K3TbCl6 (space group P21/c) by HSE → HSE06 differential Raman cross section per unit volume of the most intense peak above 50 cm⁻¹ 15.1 10⁻⁹ per cm and steradian, total Raman scattering efficiency above 50 cm⁻¹ (HSE06, LO modes excluded) 80.2 10⁻⁹ per cm and steradian, fraction of the total integrated Raman intensity in the strongest peak (HSE06) 19 %, highest Γ-point phonon frequency without LO–TO splitting (HSE06) 262 cm-1